According to transition-state theory on r2SCAN+rVV10, the reaction Ru(PhEt)(Et-chd) → Ru(PhEt)* + Et-chd (with further changes of bonds; Ru(PhEt)(Et-chd) = (1-ethyl-1,4-cyclohexadiene)(ethylbenzene)ruthenium) on (101) surface of α-cristobalite SiO2 with 4.9 single Si-OH groups per nm² (10 Pa gas pressure, 1.63 nm² cell) (remark: this method missed its lab check on sticking probabilities; a lower path may exist; other bonds change too; the saddle covers only part of the step; the saddle may be that of another motion; with estimated vibrations) has a Arrhenius activation energy of the reaction from the adsorbed state (250 °C) of 1.82 eV, a log10 of the prefactor of the reaction from the adsorbed state in s⁻¹ (250 °C) of 12.7, a log10 of the rate constant of the reaction from the adsorbed state in s⁻¹ (250 °C) of -4.8, a log10 of the reverse rate constant in s⁻¹ (250 °C) of 8.2 and a log10 of the reaction probability per collision (250 °C) of -14.9. According to transition-state theory on optB88-vdW//r2SCAN+rVV10, the reaction CH3S* + H2 → MeSH + H* at a full inhibitor layer of methanethiol (bound by MeSH → CH3S* + ½ H2; 6.2 per nm²) on pristine (100) surface of TiN (10 Pa gas pressure, 1.78 nm² cell) (remark: r2SCAN+rVV10 missed its lab check on layers' densities and losses) has a Arrhenius activation energy of the reaction from the adsorbed state (250 °C) of 0.87 eV, a log10 of the rate constant of the reaction from the adsorbed state in s⁻¹ (250 °C) of 4.4, a log10 of the reverse rate constant in s⁻¹ (250 °C) of 10.7, a Arrhenius activation energy of desorption of the gaseous product (250 °C) of 0.88 eV, a log10 of the rate constant of desorption of the gaseous product in s⁻¹ (250 °C) of 8.4 and a log10 of the reaction probability per collision (250 °C) of -13.3. According to transition-state theory on r2SCAN+rVV10, the reaction Al(iBu)3 → C12H26Al* + H* (by C-H scission; Al(iBu)3 = triisobutylaluminium) at a full inhibitor layer of aniline (bound by aniline → C6H6N* + ½ H2; 1.9 per nm²) on clean Ru(0001) surface (10 Pa gas pressure, 1.57 nm² cell) (remark: not checked against measurements; with estimated vibrations) has a Arrhenius activation energy of the reaction from the adsorbed state (250 °C) of 1.19 eV, a log10 of the prefactor of the reaction from the adsorbed state in s⁻¹ (250 °C) of 13.1, a log10 of the rate constant of the reaction from the adsorbed state in s⁻¹ (250 °C) of 1.6, a log10 of the reverse rate constant in s⁻¹ (250 °C) of 3.8 and a log10 of the reaction probability per collision (250 °C) of 0.0. According to transition-state theory on HSE06-D3(BJ)//r2SCAN+rVV10, the reaction [C6H6O3P]* + HfCl4 → Cl* + [C6H6O3P]HfCl3* at a full inhibitor layer of phenylphosphonic acid (bound by PhPO3H2 + OH* → PC6H5O3* + H* + H2O; 3.3 per nm²) on amorphous HfO2 with 6.7 OH per nm² (1.19 nm² cell, gas at 10 Pa) (remark: not checked against measurements; from a constrained structure, not a true saddle; one patch of a glass that a learned potential made; the top may be a constrained point on the way into the layer; the top of the way in, as none of the reaction's own was located; with estimated vibrations) has a Arrhenius activation energy of the reaction from the adsorbed state (250 °C) of 0.64 eV, a log10 of the rate constant of the reaction from the adsorbed state in s⁻¹ (250 °C) of 7.3 and a log10 of the forward rate per site in s⁻¹, ignoring the reverse reaction (250 °C) of 3.9. According to transition-state theory on optB88-vdW//r2SCAN+rVV10, the reaction MoCl5 → MoCl4* + Cl* at a full inhibitor layer of (dimethylamino)trimethylsilane (bound by SiMe3(NMe2) → SiC5H14N* + ½ H2; 2.0 per nm²), less one molecule per cell, on clean Cu(100) surface (10 Pa gas pressure, 1.01 nm² cell) (remark: not checked against measurements; with estimated vibrations) has a Arrhenius activation energy of the reaction from the adsorbed state (400 °C) of 0.35 eV, a log10 of the rate constant of the reaction from the adsorbed state in s⁻¹ (400 °C) of 10.6, a log10 of the reverse rate constant in s⁻¹ (400 °C) of 11.2 and a log10 of the forward rate per site in s⁻¹, ignoring the reverse reaction (400 °C) of 4.1.